First-principles data

Compound	System	Theory	Sn-O WBO (bond to leaving group)	IAO charge on the central Sn atom [e]	q_IAO(leaving O) [e]	Wiberg bond order of the Sn–O bond being formed
TS1 for Sn-O bond breaking between Sn(OH)2F and OSn(OH)3 in a SnO2 cluster model, by aqueous H2O2 with its O-O bond kept	3 further explicit waters, etchant at 1 mol/L, a path on which the metal first binds the new group; at this point: Sn-O forms	ωB97M-V/SMD//B3LYP-D4	0.43	2.02	-0.85	0.05